First-principles data

At the HSE06 (relaxed in HSE06) level, a-Ga-Zn-O (Ga:Zn = 1:1) containing an Cl_i defect (at a site hosting a chloride anion at q = -1, Cl coordinated to two Zn (2.34 Å, 2.34 Å), E_F = E_C, ½Cl2 reference) (remark: a learned potential made the glass; not checked against measurements; one site in one model) shows an E^f (q = -1) of -1.15 eV.

At the TASK level, an interstitial H atom near the interface of a Si3N4 layer on Si(111) (0.3 Å from interface 1 into the Si, q = +1: bonded to 1 N, q = -1: bonded to 1 Si) (remark: one site in one model; one charge is only metastable; the same calculation in HSE06 missed its lab check) shows a 0/-1 trap level above the silicon valence band edge of 1.19 eV.

According to HSE06, a defect pair of a carbon vacancy and hydrogen in an interstitial position in 4H-SiC (h configuration on the C sublattice, M(q = +2) = 1 μ_B, M(q = +1) = 0 μ_B, with the q = +1 state metastable) (remark: one charge is never the lowest (negative U)) has a double donor level (2+/+) above E_v of 0.83 eV and a double donor level (2+/+) below E_c of 2.31 eV.

At the r2SCAN+rVV10//rev-vdW-DF2 level, Al(CH3CH(CH2)CH3)F2(ads) on RuAl(110) terminated by a mixed Al/Ru layer (remark: the same calculation in rev-vdW-DF2 missed its lab check on binding energies; the slab's lower magnetic state isn't used) shows a harmonic Gibbs free energy of adsorption at 10 Pa and 200 °C of -0.88 eV, a harmonic Gibbs free energy of adsorption at 10 Pa and 300 °C of -0.61 eV and a harmonic Gibbs free energy of adsorption at 10 Pa and 400 °C of -0.34 eV.

According to rev-vdW-DF2//r2SCAN+rVV10, the reaction 1/2 Cl2(g) → Cl(surface) on W(110) + 0.5 ML O (2×1, 3-fold hollow) + 3.5 Cl(ads) per nm² (surface area of 1.13 nm² per cell) (remark: r2SCAN+rVV10 missed its lab check) has a mean energy change of the reaction on going from zero to this coverage of -2.37 eV.

According to r2SCAN+rVV10, the band of the rock of CH3 bonded to Si (mixed with the antisymmetric Si-C stretch of CH3 bonded to Si; the 2nd highest in wavenumber of 3 such; 2 modes per cell) at the reacting site after the step N-H* + SiMe3(NMe2) → N-SiMe3* + HNMe2 on Si(100)-(2×1) with 0.5 ML NH2 and 0.5 ML H (one of each on every dimer, NH2 all on one side of the row) (in-plane cell area of 1.2 nm²) (remark: not checked against measurements; the product may have lower forms) has an IR intensity per cell from the dynamic dipole normal to the surface of 6.9 km/mol.

According to rev-vdW-DF2, Al(N(CH3)2)I adsorbed on Al/Cu-terminated η2-CuAl(001) (axes b < c < a) (remark: this method missed its lab check) has a ΔE_f (vs. Al(s), CH4(g), NH3(g), HI(g), H2(g)) of -1.39 eV.

At the r2SCAN+rVV10 level, the reaction O-InCl2* + Sb(SiMe3)3 → O-InCl(Sb(SiMe3)2)* + SiMe3Cl (ligand swap with a co-reactant; following O-H* + InCl3 → O-InCl2* + HCl; the grafted In is bonded to one O and one OH of the surface) on silanol-terminated SiO2(101) in the α-cristobalite structure, α_OH = 4.9 OH/nm² (single silanols only) (A = 1.63 nm² per surface cell) (remark: not checked against measurements) shows a binding energy before reaction (negative if bound) of -1.59 eV, an energy of reaction between isolated reactants and isolated products of -1.30 eV, an E(adsorbed products) − E(separated reactants), before desorption of -1.89 eV and a desorption energy of the gaseous product of 0.59 eV.

At the LAK on r2SCAN geometries level, an O atom (bonded to 2 In and 1 Zn; to 3 In and 1 Zn without the defect; 3.02 Å from the defect) at interstitial H (charge +1; as a hydroxyl; nearest metals Zn at 2.5 Å, Zn at 2.5 Å, Ga at 2.5 Å, In at 2.7 Å and In at 3.2 Å) in amorphous In-Ga-Zn oxide (In:Ga:Zn = 2:1:2) (remark: such values missed their lab check; a learned potential made the glass) shows a ¹⁷O NMR quadrupolar coupling parameter C_Q of 4.82 MHz.

At the LAK on r2SCAN geometries level, an O atom (bonded to 3 Ga; 2.90 Å from the defect) at an O vacancy (charge 0; the missing O was bonded to 4 Ga; nearest metals Ga at 1.5 Å, Ga at 2.0 Å, Ga at 2.3 Å, Ga at 2.4 Å and Ga at 3.3 Å) in amorphous indium gallium oxide with an atomic In:Ga ratio of 1:5 (remark: such values missed their lab check; a learned potential made the glass) shows a ¹⁷O NMR quadrupolar coupling parameter C_Q of 4.90 MHz.

At the r2SCAN on HSE06 geometries level, a vanadium-on-aluminum substitution in alpha-Al2O3 (R-3c) (charge -1, spin 3/2, about C3 symmetry, nucleus: V with 6 O at 2.03 to 2.08 Å, part of the defect and with the most spin) shows a local spin population from Voronoi analysis of 2.627 electrons.

According to RPBE on rescaled r2SCAN geometries, a free-standing 1.81 nm thick (112) film of NbAs (I41md) (16 atomic layers, unlike faces with the top one Nb-terminated) (remark: functionals differ widely on its moments) has a DOS at E_F of 0.555 states/(eV atom).

At the r2SCAN level, an In atom (bonded to 4 O; to 5 O without the defect; 2.44 Å from the defect) at an O vacancy (charge +2; the missing O was bonded to 2 In and 1 Ga; nearest metals Ga at 2.4 Å, In at 2.4 Å, In at 2.4 Å, Zn at 3.0 Å and In at 3.6 Å) in amorphous phase of In-Ga-Zn-O with 1:2:1 cation stoichiometry (remark: not checked against measurements; a learned potential made the glass; without the cell's charged background, about 0.2 eV higher per unit of positive charge; with the core hole its sign may differ) shows an initial-state In 1s core-level binding energy shift relative to the In average in the defect-free film of 0.69 eV and an initial-state contribution to the In 1s binding energy shift, referenced to the same atom with no defect present of 0.62 eV.

At the HISS level, one H sitting in an O vacancy of amorphous Sn-Zn oxide having Sn:Zn = 2:1 (6 electron-trapping sites sampled, Fermi level at the CBM) (remark: a learned potential made the glass; not checked against measurements) shows a fraction of sites with stable charge state +1 of 100 %.

According to HSE06 ΔSCF on r2SCAN+rVV10 geometries, a surface Zr atom (bonded to 6 O, and to C of the adsorbate; 0.8 Å below the adsorbate-free surface's top heavy atom) beside intact adsorbed AlEt3 on clean m-ZrO2(-111) (adsorbate coverage of 0.75 per nm²) (remark: its lab check passed, but had no case like this; its calibration, in a metal, may not carry over; less sure for a transition metal in a compound) has a Zr 3d5/2 BE (vs. E_vac of the adsorbate-free surface, one-point calibration to experiment) of 186.77 eV.

According to PBEsol on HSE06 geometries, a defect pair of an indium-on-hafnium substitution and lithium in an interstitial position in monoclinic HfO2 (charge -1, spin 1/2, about C1 symmetry, nucleus: Li with 4 O at 1.88 to 1.96 Å, 1 In at 2.42 Å and 1 Hf at 2.53 Å, part of the defect, 2.53 Å from the atom with the most spin) (remark: this charge is never the stable one) has an a_iso(⁷Li) of -0.68 MHz, a ⁷Li dipolar hyperfine coupling T (A∥ = a_iso + 2T) of 0.64 MHz, a ⁷Li quadrupolar coupling constant C_Q of -0.47 MHz and a local spin population from Voronoi analysis of 0.013 electrons.